[PW91] ordered Nb0.5Ta0.5C (space group P4/mmm, No. 123) (remark: without LO-TO splitting): maximum zone-center phonon frequency (no LO-TO splitting) = 610 cm-1